DFT results

InNbO4 (space group C2/m) by r2SCAN with HSE06 band edges (remark: only lower bounds) => p-type doping limit above the VBM 2.31 eV
LaRhIrSnP (space group P4/nmm) by r²SCAN => V_zz at the Ir nucleus 2.45 ×10²¹ V/m², EFG asymmetry (Ir) 0.00, Ir NQCC (absolute value) 48.4 MHz, highest nuclear quadrupole resonance frequency of iridium 24.2 MHz
monoclinic CoCuLa2O6 (space group P2_1/c) by r2SCAN+U => first-neighbor distance r(Co–O) 1.95 Å, first-neighbor distance r(La–O) 2.43 Å
monoclinic MgNa2PaTe4 (space group P2/m) by r2SCAN+rVV10 => E_form -1.11 eV per atom
tetragonal scheelite BiO4V (space group I4_1/a), substitutional Cr on the vanadium site (Cr_V), in the growth regime where the defect forms most readily by r2SCAN with HSE06 band edges => ΔE_f(q = +1) with the Fermi energy at the VBM -1.50 eV, ΔE_f(q = 0) with the Fermi energy at the VBM 0.46 eV, ΔE_f(q = -1) with the Fermi energy at the VBM 2.44 eV
orthorhombic CaCuIr (space group Imma) by r²SCAN => lowest plasmon energy 11.70 eV
cubic CSi7 (space group P-43m), Si 2p3/2 photoelectron line by HSE => core-level binding energy referenced to the Fermi level 99.04 eV
monoclinic AgS2Sb (space group C2/c), electron transport by HSE06 + SOC => Seebeck coefficient at 300 K and a carrier concentration of 1e+21 cm⁻³ -21 μV/K
orthorhombic AuLa4Pt3 (space group Pmm2), Au-197 Moessbauer spectrometry by r²SCAN => electric quadrupole splitting at the gold nucleus 2.00 mm/s, V_zz at the Au nucleus 18.8 ×10²¹ V/m², EFG asymmetry (Au) 0.01
Ba6AuAs2N (space group P21/c) by r2SCAN+rVV10 => V_zz at the Au nucleus -35.9 ×10²¹ V/m², EFG asymmetry (Au) 0.25, Au NQCC (absolute value) 474 MHz, highest nuclear quadrupole resonance frequency of gold 240 MHz
orthorhombic NiC2N4H2 (space group Pnnm), T/K = 300 by r²SCAN => Γ_4ph as a percentage of Γ_total for heat-carrying phonons 8, coherence contribution to lattice thermal conductivity in percent 4
Ag2GaBSe4 (space group I-4) by r²SCAN => Ag root mean square displacement (1D RMSD) at 298 K 0.172 Å, Ga root mean square displacement (1D RMSD) at 298 K 0.107 Å, B root mean square displacement (1D RMSD) at 298 K 0.102 Å, Se root mean square displacement (1D RMSD) at 298 K 0.113 Å
cubic AmK2O6Te (space group Fm-3m) by r²SCAN => total magnetic moment per atom 0.50 Bohr magnetons per atom
monoclinic Co5Pt2 (space group C2/m) by r²SCAN => V_zz at the Pt nucleus 3.26 ×10²¹ V/m², EFG asymmetry (Pt) 0.87
tetragonal AuPt3Sn4Sr2 (space group P-4m2) by r²SCAN => Au NQCC (absolute value) 43.5 MHz, highest nuclear quadrupole resonance frequency of gold 21.8 MHz
Cu2Mg Laves phase by optB86b-vdW => speed of sound for longitudinal waves 5.01 km/s, transverse sound velocity 2.56 km/s, Θ_D 351 K [lab value: Debye temperature 332 K (C15)]